Computed values

| formula | case | functional | remark | result |
|---|---|---|---|---|
| low-density a-InGaZnO₄ (ρ = 4.75 g/cm³) | O atom (bonded to 1 In, 1 Ga and 1 Zn; to 2 In, 1 Ga and 1 Zn without the defect; 3.76 Å from the defect) at an O vacancy (charge 0; the missing O was bonded to 3 In and 1 Ga; nearest metals In at 2.0 Å, Ga at 2.0 Å, In at 2.2 Å, In at 2.5 Å and Zn at 3.5 Å) | r2SCAN | such values missed their lab check; a learned potential made the glass | ¹⁷O NMR quadrupolar coupling parameter C_Q 4.42 MHz; η (EFG) 0.41 |
| gaseous P(O)H⁻ | doublet, anion of: hydridooxophosphorus | ωB97X-D3(BJ) | - | distance between the phosphorus and oxygen atoms 1.542 angstrom; distance between the phosphorus and hydrogen atoms 1.477 angstrom; bond angle ∠(H–P–O) 105 ° |
| first transition state in the aqueous oxidation of the Si-Si bond of SiH2(OH)-Si(OH)3 (a cluster model of silicon) by peracetic acid | 3 further explicit waters, etchant at 1 mol/L, multistep oxidation; at this point: Si-O forms | ωB97M-V/SMD//B3LYP-D4 | - | Wiberg bond index of the Si–Si bond to the leaving group 0.86; IAO partial charge of the central Si 0.74 e; leaving-silicon IAO charge 1.49 e |
| α-cristobalite SiO2(101) with 4.9 single silanols per nm² | etch step (*O)2ZrF2 + HCl(g) → (*O)ZrClF2···*OH (HCl adding across the Zr-O back bond; once the site has reacted with 1 HF; Zr in place of the reacting Si atom; the site also has a dative bond to *OH), 1.63 nm² cell | RPBE//r²SCAN+rVV10 | r2SCAN+rVV10 missed its lab check on barriers | intrinsic activation barrier (referenced to the adsorbed reactants) 0.22 eV; transition state energy ETS referenced to the free reactants 0.27 eV; reverse activation barrier 0.29 eV; overall activation energy (maximum energy increase from any state to any subsequent state) 0.27 eV |
| CH₃NH₂* → CH₃* + NH₂* on Ru/Si-terminated RuSi(110) with the CsCl structure | - | r²SCAN+rVV10//rev-vdW-DF2 | not checked against measurements | reaction energy with each species adsorbed separately 0.48 eV |
| Ge-doped rutile TiO₂ (1 Ge replacing Ti in 8 formula units) | film orientation: (110), biaxial strain: 0%, SG: C2/m | r²SCAN+rVV10 | not checked against measurements; for one orientation of the dopants | effective CN of Ge atoms 6; largest germanium shift from the ideal position 0.00 angstrom; largest oxygen shift from the ideal position 0.06 angstrom |
| non-crystalline In–Ga–Zn oxide with [In]:[Ga]:[Zn] = 1:3:6 | nearest metal to an H on metal at an O vacancy holding one H (charge -1; with two electrons trapped on metals) | HSE06 on r²SCAN geometries | such values missed their lab check; a learned potential made the glass; some sites may ionize in a larger cell; most sites are probably less stable than at charge +1 | arithmetic mean of the unsigned ⁷¹Ga quadrupole couplings C_Q (eQV_zz/h) at 6 such gallium sites 24.2 MHz; absolute ⁷¹Ga C_Q (lowest of 6 sites where that metal is Ga) 18.3 MHz; maximum absolute ⁷¹Ga quadrupolar coupling constant C_Q among 6 sites where that atom is Ga 28.9 MHz; 1σ site-to-site scatter of the unsigned ⁷¹Ga quadrupole coupling C_Q (e²qQ/h) for 6 sites where the atom in question is Ga 4.4 MHz |
| bare Mo(110) versus amorphous SiO2 with 4.1 OH per nm² | initial uptake of Mo(CO)6 after the inhibitor butanal (100 Pa; a layer with a one-molecule gap in each cell wherever it stays), precursor at 10 Pa | transition-state theory on rev-vdW-DF2//r²SCAN+rVV10 (no better than guessing on published processes) | this method missed its lab check on sticking probabilities; first steps on ideal surfaces, not a film's selectivity; one patch of a glass that a learned potential made; the slab has a lower form; this approach missed its lab check on selectivity | log10 of the uptake rate ratio of Mo(110) to SiO₂ at 150 °C -14.9; log10 of the uptake rate ratio of Mo(110) to SiO₂ at 250 °C -12.7; log10 of the uptake rate ratio of Mo(110) to SiO₂ at 350 °C -11.1 |